First-principles data

With r²SCAN+rVV10 and r²SCAN, we obtain for SnInAgTe4 (I-4) (remark: signs depend on the cell's orientation) a piezoelectric constant e14 of 0.12 C/m2, a piezoelectric constant e15 of 0.12 C/m2, a piezoelectric constant e31 of 0.10 C/m2 and a piezoelectric constant e36 of 0.16 C/m2.